DFT results

ordered Ge0.2Si0.8 (C2/m) by rSCAN (remark: doubtful: it includes the strain energy of another functional's geometry) => ΔE_f 0.01 eV atom⁻¹
Ag3Sn, thin film exposing the (100) face, ≈7 Å thick, Ag → Pd substitution at the outermost Ag sites by DFT-LDA (remark: doubtful) => density of states N(E) averaged over approximately E_F ± 0.2 eV 0.367 states/eV per atom
low quartz (SiO2), (0001) face, film thickness 5.5 Å by GGA-PBE => mean nearest-neighbor separation 1.591 Å, separation of the film's two opposite outermost atomic planes 4.704 Å, min. internuclear distance 1.533 Å
ordered ZnSe0.25S0.75 (P-43m), Fe_{Zn}, 1/16 substitution by MACE-MPA-0 (machine-learned potential) => energy of substitution 1.47 eV